Computed values

Q: What does r²SCAN give for an As_Sb^0 center in tetragonal In6PAs3Sb2 (No. 115) (24-atom simulation cell, with respect to the elemental phases)?
A: The ΔE_f is -0.38 eV.

Task: estimate the GGA-PBEsol result for a Fe_Al^0 center in rhombohedral FeAlF6 (No. 148) (32-atom simulation cell, with respect to the elemental phases).
Answer: ΔE_f 6.07 eV

Task: estimate the r2SCAN+D3(BJ)-ATM result for a V_Sc^0 center in trigonal Sc3Pd2Al3Si (No. 157) (54-atom simulation cell, with respect to the elemental phases).
Answer: ΔE_f 3.00 eV

Q: What does HSE give for a N_Ni^0 center in cubic W3Ni2N (No. 213) (24-atom simulation cell, with respect to the elemental phases) (remark: doubtful: it includes the strain energy of another functional's geometry)?
A: The ΔE_f is 3.58 eV.

Task: estimate the HSE result for an Ir_Si^0 center (next to 1 Ir, 7 Ru and 6 Si) in orthorhombic Ru7IrSi8 (No. 69) (32-atom simulation cell, with respect to the elemental phases) (remark: doubtful: it includes the strain energy of another functional's geometry).
Answer: ΔE_f 2.98 eV

Task: estimate the PET-OMat-S (machine-learned potential) result for an Au_i^0 center in tetragonal Zr4AuGa (No. 124) (24-atom simulation cell, with respect to the elemental phases).
Answer: ΔE_f 1.64 eV

Task: estimate the r2SCAN+SOC result for a neutral F interstitial in W3SnS7Se (P3m1) (36-atom cell, from the pure elements) (remark: doubtful: it includes the strain energy of another functional's geometry).
Answer: ΔE_f 1.03 eV

Q: What does r2SCAN+rVV10 give for a v_Mn^0 center in tetragonal VMnIr2 (No. 123) (32-atom simulation cell, with respect to the elemental phases) (remark: doubtful: it includes the strain energy of another functional's geometry)?
A: The ΔE_f is 3.20 eV.

Q: What does SevenNet-l3i5 (machine-learned potential) give for a neutral Pd-on-Zn antisite in ZrPd6Zn (P4/mmm) (32-atom cell, from the pure elements)?
A: The ΔE_f is 1.19 eV.

Task: estimate the GGA-PBEsol result for a Hf_i^0 center in triclinic Hf2Nb2C3 (No. 2) (35-atom simulation cell, with respect to the elemental phases).
Answer: ΔE_f 6.37 eV

Q: What does r²SCAN give for a neutral Ag vacancy (site 1 of 3) in Ba4Ag3Ga (Pmm2) (32-atom cell, from the pure elements)?
A: The ΔE_f is 0.70 eV.

Q: What does r2SCAN+D3(BJ)-ATM give for a neutral Zn vacancy in Mg2CdZn2O5 (C2) (30-atom cell, from the pure elements)?
A: The ΔE_f is 6.76 eV.

Task: estimate the r²SCAN result for a Te_i^0 center in orthorhombic Y5Ni2Te (No. 69) (32-atom simulation cell, with respect to the elemental phases).
Answer: ΔE_f -0.78 eV

Task: estimate the HSE result for a V_Ni^0 center (site 1 of 2) in hexagonal TaNi6Ga (No. 187) (24-atom simulation cell, with respect to the elemental phases) (remark: doubtful: it includes the strain energy of another functional's geometry).
Answer: ΔE_f 1.61 eV

Task: estimate the HSE result for a neutral S vacancy (next to 1 Ag, 1 Sc and 2 Zr) in ScAgZrS4 (Imma) (28-atom cell, from the pure elements) (remark: doubtful: it includes the strain energy of another functional's geometry).
Answer: ΔE_f 3.43 eV

Task: estimate the MACE-MPA-0 (machine-learned potential) result for a neutral In-on-Pd antisite (next to 4 In and 8 Pd) in HfPd6In (P4/mmm) (32-atom cell, from the pure elements).
Answer: ΔE_f 0.38 eV

Q: What does BEEF-vdW give for a neutral V-on-Si antisite (next to 5 Si, 2 Ti and 3 V) in Ti2VSi6 (C222) (36-atom cell, from the pure elements) (remark: doubtful: it includes the strain energy of another functional's geometry)?
A: The ΔE_f is 1.41 eV.

Q: What does vdW-DF2 give for a Pd_Ag^0 center in tetragonal PdAu9Ag2 (No. 123) (24-atom simulation cell, with respect to the elemental phases) (remark: doubtful: it includes the strain energy of another functional's geometry)?
A: The ΔE_f is -0.45 eV.

Q: What does GGA-PBEsol give for a neutral As vacancy (3-fold site) in CsMgInAs2 (C2/m) (30-atom cell, from the pure elements) (remark: doubtful)?
A: The ΔE_f is 1.47 eV.

Q: What does HSE give for an In_Sc^0 center (site 2 of 2) in monoclinic Sc2InN3 (No. 15) (36-atom simulation cell, with respect to the elemental phases) (remark: doubtful: it includes the strain energy of another functional's geometry)?
A: The ΔE_f is 4.82 eV.

Q: What does r2SCAN+SOC give for a Cu_Al^0 center in tetragonal PdCuAl2 (No. 123) (32-atom simulation cell, with respect to the elemental phases) (remark: doubtful: it includes the strain energy of another functional's geometry)?
A: The ΔE_f is 0.44 eV.

Task: estimate the DFT-LDA result for a B_i^0 center in triclinic Au4In10Bi (No. 2) (30-atom simulation cell, with respect to the elemental phases) (remark: doubtful: it includes the strain energy of another functional's geometry).
Answer: ΔE_f 2.40 eV

Q: What does r2SCAN+rVV10 give for a Rh_Al^0 center (site 1 of 2) in tetragonal RhNiAl2 (No. 123) (24-atom simulation cell, with respect to the elemental phases)?
A: The ΔE_f is 1.87 eV.

Task: estimate the mBEEF result for a V_La^0 center in cubic LaCu4In (No. 216) (24-atom simulation cell, with respect to the elemental phases) (remark: doubtful: it includes the strain energy of another functional's geometry).
Answer: ΔE_f 2.28 eV